## In2GeTe (I-42d, no. 122)
r²SCAN+rVV10 results
lattice thermal conductivity along the most conductive direction at 300 K (BTE, r2SCAN): 5.65 W/m·K

## ordered Mg0.5Cd0.5O (R-3m, no. 166), temperature: 300
HSE06 results
c-axis κl at T = 300 K obtained by solving the BTE at the HSE06 level: 7.42 W/m·K

## LiSnI3 (Cmc21), (061) surface
r2SCAN results
surface energy per unit area: 0.11 J m-2

## SnPtTh (F-43m, no. 216)
phonons at Γ and the response to a field (r²SCAN) results
static relative permittivity supplied to AMSET: 24.4
ħω_po: 15 meV

## GaZn2LiSe4 (I-42m, no. 121)
G0W0 with spin-orbit coupling results
computed bandgap energy: 3.08 eV

## HgTiAs2O8 (C2/m, no. 12)
r2SCAN results
shear modulus: 34 GPa
elastic modulus: 82 GPa

## SrFeSbO5 (C2/c)
r²SCAN+U results
mass per unit volume: 5.22 g/cm3
energy above the convex hull of competing phases: 18 meV per atom

## ordered YMg0.75Zn0.25 (Im-3m, no. 229)
r2SCAN results
net magnetic moment μ: 0.13 Bohr magnetons per atom